First-principles data

| crystal | space group | system | method | remark | total germanium spin population [electrons] | total oxygen spin population [electrons] | total titanium spin population [electrons] |
|---|---|---|---|---|---|---|---|
| α-quartz GeO$_{2}$ | P3$_{1}$21, no. 152 | substitutional Ti on the Ge site, spin-1/2 center with charge +1 and roughly C1 symmetry | r2SCAN on HSE06 geometries | a lower, rearranged state exists | -0.02 | 1.06 | -0.04 |